DFT results

* surface reaction Mo(NH2)F2(ads) + H(ads) → Mo(NH2)F(ads) + HF(ads) on Mo/N-terminated β-Mo2N(001): r²SCAN+rVV10//rev-vdW-DF2 (remark: the same calculation in rev-vdW-DF2 missed its lab check) activation barrier from the separately adsorbed reactants 1.74 eV
* reaction Ir(EtCp)(chd)* + O* → Ir(chd)* + cyclo[C(CH2CH3)(O)CHCHCHCH]* on Ir(111), chd: 1,3-cyclohexadiene: RPBE//rev-vdW-DF2 (remark: the path may rise further; only an estimate, as no saddle converged) activation barrier from the separately adsorbed reactants 1.00 eV
* *Mo(CO)6 + *O → *Mo(CO)5 + *CO2 on Mo(110): rev-vdW-DF2 (remark: this method missed its lab check; a lower path, on which other bonds change too, may exist) activation barrier from the separately adsorbed reactants 1.72 eV
* *HCOOH + *O → *HCOO + *OH on Ru(10-11): RPBE//rev-vdW-DF2 (remark: the top lies below the separated reactants or products) activation barrier from the separately adsorbed reactants -0.08 eV
* HCl* + O* → OH* + Cl* on an Si-terminated NiSi2(111) slab: r²SCAN+rVV10//rev-vdW-DF2 (remark: the same calculation in rev-vdW-DF2 missed its lab check; the path may rise further; only an estimate, as no saddle converged) activation barrier from the separately adsorbed reactants 0.09 eV
* surface reaction SiN(CH3)2* + H* → HN(CH3)2* + Si* on the Si-terminated NbSi2(10-12) surface: RPBE//rev-vdW-DF2 (remark: the saddle is only one stage's, and another may be higher; DFT didn't follow the whole path) activation barrier from the separately adsorbed reactants 1.43 eV
* *NH3 + *O → *NH2 + *OH on Rh(111): RPBE//rev-vdW-DF2 (remark: a lower minimum lies just before the saddle) activation barrier from the separately adsorbed reactants 1.06 eV
* *CH3OH + *Cl → *CH3O + *HCl on Co(0001): optB88-vdW//rev-vdW-DF2 (remark: the same calculation in rev-vdW-DF2 missed its lab check) activation barrier from the separately adsorbed reactants 1.19 eV
* *CH3OH + *O → *CH3O + *OH on W(110): optB88-vdW//rev-vdW-DF2 (remark: the same calculation in rev-vdW-DF2 missed its lab check; a lower minimum lies just before the saddle) activation barrier from the separately adsorbed reactants 0.33 eV
* the reaction MoO2Br2* + SiCl3* → MoO2Br* + SiBrCl3* on Si-terminated Mo3Si(110): RPBE//rev-vdW-DF2 (remark: the top lies below the separated reactants or products) activation barrier from the separately adsorbed reactants 0.58 eV
* Al(CH3)3F + IrF5 → Al(CH3)2F + Ir(CH3)F5 reaction with all species adsorbed on Al/Ir-terminated IrAl(110): optB88-vdW//rev-vdW-DF2 (remark: the same calculation in rev-vdW-DF2 missed its lab check; probably too high; only an estimate, as no saddle converged) activation barrier from the separately adsorbed reactants 1.75 eV
* the reaction Ni(tmeda)Cl2* + AlH3* → Ni(tmeda)Cl* + AlH3Cl* on Al/Ni-terminated NiAl(110), tmeda: tetramethylethylenediamine: r²SCAN+rVV10//rev-vdW-DF2 (remark: the same calculation in rev-vdW-DF2 missed its lab check; the saddle has no imaginary mode on a rigid slab; further bonds break past the saddle; the top lies below the separated reactants or products) activation barrier from the separately adsorbed reactants -0.04 eV